- Cu6MgO8 [Fm-3m, cubic]: r2SCAN formation energy per atom -1.0 eV/atom
- Tl4TiO4 [I-4, tetragonal]: r2SCAN mass density 8.28 g cm⁻³, energy above the lowest-energy combination of other phases 34 meV per atom, E_coh per atom 4.28 eV/atom